First-principles data

According to r²SCAN+rVV10, Si2H6 adsorbed on monolayer MoS2 (freestanding) (0.72 intact molecules per nm²) has a closest nonbonded contact between adsorbate Si and surface S of 3.66 Å, a largest Δr(Si–Si) upon adsorption of 0.013 Å and a largest change in Si–H bond distance upon adsorption of 0.001 Å.